DFT results

Ca2Pt6B in Fm-3m, (111) surface, ending in CaPt3 over B by DFT-r2SCAN → work function 4.33 eV
SnBa2F8(1 1 0) slab in C2/m, monoclinic, top layer F, then Ba, from the bulk band edges by DFT-HSE06 → ionization potential 8.44 eV
diamond-cubic C, migration of the Au interstitial, charge state -1 by DFT-r2SCAN → migration barrier (in all three dimensions) 7.44 eV
ordered Sn0.5Ge0.5Te in R3m, rhombohedral, Te monovacancy, under growth conditions most conducive to the defect, on the 3a site at (0, 0, 0.78) by r2SCAN+rVV10 with HSE06 band edges (remark: further charges may be stable) → formation energy with Fermi level in mid gap 1.89 eV